| Formula | Symmetry | Method | Result |
|---|---|---|---|
| beryllium telluride (BeTe) | F4̄3m, #216 | r2SCAN, from the elastic constants | longitudinal elastic wave velocity of the polycrystalline aggregate 4.81 km s⁻¹; vt (polycrystal) 2.92 km s⁻¹; Debye characteristic temperature from elastic data 337 K |
| Hf-Nb-Al compound Hf₂NbAl | Cmcm, #63 | r2SCAN | modulus of rigidity (G) 52 GPa; modulus of elasticity in tension 137 GPa |
| Ta-Mn compound Ta₃Mn₂ | P4/mmm, #123 | r2SCAN | bulk modulus 241 GPa |
| strontium iridium tin hydride (SrIrSnH₂) | P6₃/mmc, #194 | r2SCAN | cell volume per atom 16 Å³/atom |